Calculated properties

C2Ge5Si (P3m1, #156)
functional: rev-vdW-DF2
N(E) within ~0.4 eV of EF: 0.306 states/eV per atom

CoNi3Si8 (P4/mmm, #123), (001) in-plane biaxial strain of -1%
functional: GGA-PBE
N(E) within ~0.4 eV of EF: 0.223 states/eV per atom
elastic strain energy: 1.479 meV atom⁻¹
average in-plane stress (tensile positive): -1.675 GPa

GeSi7Ta2W2 (Imm2, #44)
functional: AM05
N(E) within ~0.4 eV of EF: 0.251 states/eV per atom

MoWN2 (P-3m1)
functional: PW91
N(E) within ~0.4 eV of EF: 0.460 states/eV per atom

Nb2Mo2Se5Te3 (Pm), -1.6% uniaxial strain along [001]
functional: PBE+D3(BJ)
N(E) within ~0.4 eV of EF: 0.418 states/eV per atom
elastic strain energy: 0.753 meV atom⁻¹
stress along the uniaxial loading direction (positive for tension): -0.773 GPa

CoO2SY (Pmm2, #25), at 4.5 gigapascals
functional: DFT-LDA
N(E) within ~0.4 eV of EF: 0.545 states/eV per atom

Sb (Cmmm, #65)
functional: TPSS
N(E) within ~0.4 eV of EF: 0.536 states/eV per atom
E − E(I41/amd): -50.61 meV atom⁻¹

C3MoN3Ta5 (Imm2, #44)
functional: r²SCAN
N(E) within ~0.4 eV of EF: 0.246 states/eV per atom